Ga5MgO8 (P4_332) | r²SCAN | bulk modulus: 190 GPa
GeSb (C2/m) | r²SCAN+rVV10 | density: 5.73 g/cm³ | energy above competing phases: 53 meV/atom | cohesive energy: 3.38 eV/atom
Ag2InGaTe2Se2 (P1) | r²SCAN | bulk modulus: 48 GPa
MgTm5CaS8 (Immm) | PBEsol | bulk modulus: 88 GPa
antifluorite lithium telluride | r²SCAN+rVV10 | magnetic moment: 0.00 μB/atom
SrBi2O6 (P-31m) | HSE06 | calculated least direct gap: 2.95 eV
V4Li5N8 (P1) | PBEsol | volume: 10.8 Å³/atom
chalcopyrite CuGaTe2 (I-42d), carriers: holes | a thermal average over PBEsol's bands (fitted to HSE06's, with spin-orbit coupling) | holes' conductivity mass on HSE06's bands: 0.401 mₑ
CePd6O8 (Cmmm) | HSE06 | calculated band gap: 0.55 eV
Bi2GaO5 (C2/c) | r²SCAN+rVV10 | density: 8.11 g/cm³ | cohesive energy: 4.13 eV/atom | states at Fermi level: 0.164 per eV per atom
B3 zinc oxide | r²SCAN | formation energy: -1.63 eV/atom [observed: ZnO (wurtzite, P63mc): formation enthalpy = -83.17 kcal/mol, or -1.803 eV/atom]
Sn5Ba9Br16 (P3m1) | r²SCAN | least plasma energy over polarisations: 0.00 eV | ratio of the second-greatest to the greatest of the three principal plasma energies: 1 | share of sunlight that a flat surface absorbs: 64 % | transmittance of daylight through a film 200 nm thick: 2 % | plasmonic quality −ε1/ε2 at 555 nm: 0.00 | reflectance at 555 nm: 28 %
Zn2Pt2Ir2WTi (P-4m2), (111)-oriented surface | r²SCAN | surface energy: 2.32 J/m2
cesium tantalate (C2/m) | Boltzmann equation in the hybrid HSE06 | share of the lattice thermal conductivity that is tunnelling between modes at 300 K by the Boltzmann equation in HSE06: 23.66 % | ratio of the best direction's lattice thermal conductivity to the worst's at 300 K by the Boltzmann equation in HSE06: 1.99 | lattice thermal conductivity in its worst direction at 300 K by the Boltzmann equation in HSE06: 0.77 W/(m K) | mean width of the phonons, as a share of their frequency, at 300 K by the Boltzmann equation in HSE06: 3.07 % | mean lattice thermal conductivity in HSE06 at 300 K: 1.19 W/(m K)
AlGa3P4 (I-42m) | HSE06 | calculated band gap: 2.28 eV
Ba3AsN (P6_3/mmc) | r²SCAN+rVV10 | magnetic moment: 0.00 μB/atom